Compound	Symmetry	Method	Bare conduction-electron plasma energy Ep [eV]	Lowest bare plasma energy over all polarisations [eV]	Lowest plasmon energy [eV]	Negative of the ratio of the real to the imaginary part of the permittivity at 633 nm	αs (opaque sample) [%]	Visible light transmittance of a 10 nm film [%]
Sc9Mg5Ni4	P4/mmm, tetragonal	r²SCAN	2.41	1.95	12.63	0.06	41	29